First-principles data

Crystal, Symmetry, Functional, Result
Ni7Pr2P4, "Pmn2_1, #31", DFT (r2SCAN), mean Bader charge on praseodymium atoms 1.58 e; mean Bader charge on nickel atoms -0.02 e; mean Bader charge on phosphorus atoms -0.76 e
Al8Rh2Co, "Immm, #71", DFT (r2SCAN), mean Bader charge on cobalt atoms -2.12 e; mean Bader charge on rhodium atoms -4.35 e; mean Bader charge on aluminum atoms 1.35 e
C10H17AuCuN6O, "P-1, #2", r²SCAN+rVV10, mean Bader charge on copper atoms 1.13 e; mean Bader charge on gold atoms 0.83 e; mean Bader charge on carbon atoms 0.53 e; mean Bader charge on oxygen atoms -1.17 e; mean Bader charge on nitrogen atoms -1.24 e; mean Bader charge on hydrogen atoms 0.08 e
Zn3MgCa2, "P6_3/mmc, #194", DFT (r2SCAN), mean Bader charge on calcium atoms 1.28 e; mean Bader charge on magnesium atoms 1.12 e; mean Bader charge on zinc atoms -1.23 e